Computed values

Br-passivated 2×1 Si(100) surface with each dimer atom capped by a single Br, one impact of a neutral 25 eV Ne atom, incident along the normal, aimed at a point 0.1 Å from the highest Si atom, on a line that passes 0.77 Å from Br 2.1 Å above the top and 0.10 Å from Si at the top, slab at 0 K by RPBE on r²SCAN geometries (remark: not checked against measurements; one trajectory, not a mean) -> lasting energy change (of the relaxed slab and whatever left it, at rest, over the untouched slab and the free projectile) 3.21 eV
OH-terminated α-Al<sub>2</sub>O<sub>3</sub>(0001) with 15.3 bridging OH per nm², one impact of a neutral 50 eV Ar atom, incident along the normal, on a line that passes 1.44 Å from H 0.8 Å above the top and 0.95 Å from O at the top, slab at 0 K by PBEsol on r²SCAN geometries (remark: not checked against measurements; a longer run might end differently; one trajectory, not a mean) -> lasting energy change (of the relaxed slab and whatever left it, at rest, over the untouched slab and the free projectile) 3.73 eV
bare W(110), one impact of a neutral 5 eV Cl atom, incident along the normal, on a line that passes 0.87 Å from W at the top and 0.84 Å from W 2.1 Å below the top, slab at 0 K by r²SCAN+rVV10 on r²SCAN geometries (remark: not checked against measurements; a longer run might end differently; one trajectory, not a mean) -> lasting energy change (of the relaxed slab holding the Cl and whatever left it, at rest, over the untouched slab and the free projectile) -4.32 eV
rearranged a-Si<sub>3</sub>N<sub>4</sub> slab with NH<sub>2</sub> and NH species, one impact of a neutral 25 eV O atom, incident along the normal, on a line that passes 1.12 Å from N 4.2 Å below the top and 0.41 Å from Si 5.2 Å below the top, slab at 0 K by r²SCAN+rVV10 on r²SCAN geometries (remark: not checked against measurements; one trajectory, not a mean; a learned potential made the glass) -> lasting energy change (of the relaxed slab holding the O and whatever left it, at rest, over the untouched slab and the free projectile) -1.69 eV
clean m-HfO<sub>2</sub>(-111), one impact of a neutral 25 eV Ne atom, incident along the normal, on a line that passes 0.80 Å from O 1.2 Å below the top and 1.59 Å from Hf 1.2 Å below the top, slab at 0 K by DFT-r2SCAN (remark: not checked against measurements; one trajectory, not a mean) -> lasting energy change (of the relaxed slab holding the Ne and whatever left it, at rest, over the untouched slab and the free projectile) 2.40 eV